Simulation summary

Ti2TaMoCu2 (P4mm), superlattice period 1 + 1
functional: PBEsol
volume: 15 Å3/atom

Hg4SrBi2 (R-3m)
functional: HSE06
remark: doubtful: it includes the strain energy of another functional's geometry
ΔEf: -0.3 eV/atom

PbAt2, nanosheet, double layer, interlayer rotation 180°, At–At eclipsed across the interface
functional: TASK
E_vac − E_CBM: 2.9 eV

Hf2Zr4Pt3Rh3 (Pmmn), superlattice period 2 + 2
functional: PBEsol
volume: 18 Å3/atom

orthorhombic PdSn
functional: optB88-vdW
remark: doubtful: it includes the strain energy of another functional's geometry
ΔEf: -0.5 eV/atom

PNBrCl (Cm), superlattice period 1 + 1
functional: rev-vdW-DF2
remark: doubtful
electron band mass: 2.60 m_0

AlGaS2Te (Pmm2), superlattice period 2 + 2
functional: PBEsol
ΔEf: -0.7 eV/atom

Mo6AlPt (Pm-3), superlattice period 1 + 1
functional: HSE06
computed band gap: 0.0 eV

In2AsP (P4/mmm), superlattice period 1 + 1
functional: LDA
bulk modulus B: 78 GPa

Sr2VO3 (P-3m1)
functional: r2SCAN
remark: not the ground state
largest local spin magnetic moment μ_spin: 2.410 Bohr magnetons

TaNbS4 (P3m1), 4 + 4 superlattice
functional: MGGAC
near-Fermi-level density of states (DOS, window half-width ≈ 0.4 eV): 0.548 states/eV per atom

MgCrN2 (P6_3/mmc)
functional: PET-OMat-S (machine-learned potential)
ΔEf: -0.7 eV/atom

ZrRu2Si2 (I4/mmm)
functional: PET-OMAD-S (machine-learned potential)
modulus of rigidity (Hill average): 76.62 GPa
VRH-averaged elastic modulus E: 202.5 GPa
elastic constant C11: 287.4 GPa
elastic constant C12: 126.8 GPa
elastic constant C13: 146.7 GPa
elastic constant C33: 287.3 GPa

BaPbZn2Sb2F2 (P4mm), superlattice period 1 + 1
functional: optPBE-vdW
remark: doubtful: it includes the strain energy of another functional's geometry
ΔEf: -1.4 eV/atom

Hf2Ru (P4/mmm)
functional: rSCAN
computed band gap: 0.0 eV

L12 PtNi3
functional: r2SCAN
ΔEf: -0.1 eV/atom